Simulation summary

We ran G0W0+BSE on BaSiN2 in I-42d (+2.4% biaxial strain in the (110) plane, other dimensions held) and found that its n(589 nm) with excitonic effects is 2.553.
We ran PBEsol on Tl2SiCl6 in Fm-3m and found that its bulk modulus B is 19 GPa.
When AuKSe2O8 in P-1 is calculated with PBEsol, the wavenumber of the lowest-lying optical phonon at the Brillouin zone centre (negative if imaginary) is 53.99 cm-1, the relative permittivity ε_r (electronic contribution, averaged over directions) is 2.979 and the isotropically averaged refractive index n(λ → ∞) is 1.726.
When Al5As3Se3 in Pmm2 is calculated with r2SCAN (remark: without LO-TO splitting), the highest-frequency Γ mode without LO–TO splitting is 425 cm-1.
When In3Cu3SiSe8 in P-4 is calculated with RS-DDH, the theoretical direct band gap is 1.317 eV.
When CaAg2In in Fm-3m (at 1.5 GPa) is calculated with HSE06, the theoretical band gap is 0.00 eV.
We ran PBEsol on Cd3Hg3Se5Te in P3m1 (-1.5% biaxial strain in the (10-10) plane, other dimensions held) and found that its wavenumber of the lowest-lying optical phonon at the Brillouin zone centre (negative if imaginary) is 14.20 cm-1.
When yttrium scandium indium nitride (YScIn2N4) in Pmm2 is calculated with MS1, the theoretical band gap is 1.65 eV.
When Nb5Mo3 in P4/mmm (+1% biaxial strain in the (100) plane) is calculated with PBEsol (remark: without LO-TO splitting), the highest-frequency Γ mode without LO–TO splitting is 250 cm-1.
When fluorite-type SrCl2 is calculated with LDA (remark: without LO-TO splitting), the highest-frequency Γ mode without LO–TO splitting is 191 cm-1.
We ran r2SCAN on yttrium lithium sulfide (Y5LiS8) in I-4 and found that its relative permittivity ε_r (electronic contribution, averaged over directions) is 7.054, its isotropically averaged refractive index n(λ → ∞) is 2.656 and its signed birefringence (n_ε − n_ω) is 0.030.
We ran HSE06 on BAl3AsSb3 in R3m and found that its theoretical direct band gap is 0.415 eV.